Computed values

When LiMgAs (space group P4/nmm, tetragonal) is calculated with the RPA on a second structure type (on r²SCAN's orbitals), the relative total energy of the half-Heusler polymorph in the random-phase approximation is -140 meV/atom.